Task: estimate the PET-OMat-S (machine-learned potential) result for Al4Nb3 in I4/mmm.
Answer: single-crystal elastic constant C11 111.7 GPa, single-crystal elastic constant C12 134.3 GPa, single-crystal elastic constant C13 99.53 GPa, single-crystal elastic constant C33 158.7 GPa and single-crystal elastic constant C44 62.80 GPa

Q: What does PET-OMat-S (machine-learned potential) give for BaHfSe3 in P63/mmc?
A: The single-crystal elastic constant C11 is 67.97 GPa, the single-crystal elastic constant C12 is 28.20 GPa, the single-crystal elastic constant C13 is 13.16 GPa, the single-crystal elastic constant C33 is 73.30 GPa and the single-crystal elastic constant C44 is -11.39 GPa.

Q: What does BEEF-vdW give for As3Be4Na in P4/mmm (remark: doubtful: the cell is unstable against strain in DFT)?
A: The single-crystal elastic constant C11 is 147.2 GPa, the single-crystal elastic constant C12 is 1.83 GPa, the single-crystal elastic constant C13 is 16.60 GPa, the single-crystal elastic constant C33 is 76.95 GPa and the single-crystal elastic constant C44 is -8.40 GPa.

Q: What does SevenNet-0 (machine-learned potential) give for Ag3As2Ce in P-3m1?
A: The single-crystal elastic constant C11 is 108.7 GPa, the single-crystal elastic constant C12 is 73.56 GPa, the single-crystal elastic constant C13 is 56.07 GPa, the single-crystal elastic constant C33 is 85.41 GPa and the single-crystal elastic constant C44 is 17.53 GPa.

Task: estimate the PET-OMat-S (machine-learned potential) result for AlIrLi2 in I4/mmm.
Answer: single-crystal elastic constant C11 99.27 GPa, single-crystal elastic constant C12 144.4 GPa, single-crystal elastic constant C13 50.31 GPa, single-crystal elastic constant C33 91.31 GPa and single-crystal elastic constant C44 35.10 GPa

Task: estimate the GGA-PBEsol result for CdMgSi4Y6 in P4/mmm (remark: doubtful: the cell is unstable against strain in DFT).
Answer: single-crystal elastic constant C11 38.09 GPa, single-crystal elastic constant C12 117.2 GPa, single-crystal elastic constant C13 55.06 GPa, single-crystal elastic constant C33 84.64 GPa and single-crystal elastic constant C44 -10.47 GPa

Q: What does PET-OMat-S (machine-learned potential) give for Mo5NbRu4 in P4/mmm?
A: The single-crystal elastic constant C11 is 193.3 GPa, the single-crystal elastic constant C12 is 350.4 GPa, the single-crystal elastic constant C13 is 183.3 GPa, the single-crystal elastic constant C33 is 350.5 GPa and the single-crystal elastic constant C44 is 83.44 GPa.

Q: What does HISS+SOC give for Hf3O8Si in I-42m (remark: doubtful: the cell is unstable against strain in DFT)?
A: The single-crystal elastic constant C11 is 366.5 GPa, the single-crystal elastic constant C12 is 296.6 GPa, the single-crystal elastic constant C13 is 142.3 GPa, the single-crystal elastic constant C33 is 394.6 GPa and the single-crystal elastic constant C44 is -8.11 GPa.